Computed values

## LiMnSb [F$\bar{4}$3m]
DFT-HSE06 results
calculated least direct gap: 1.47 eV

## La$_{2}$GeI$_{2}$ [R$\bar{3}$m]
DFT-HSE06 results
calculated least direct gap: 0.76 eV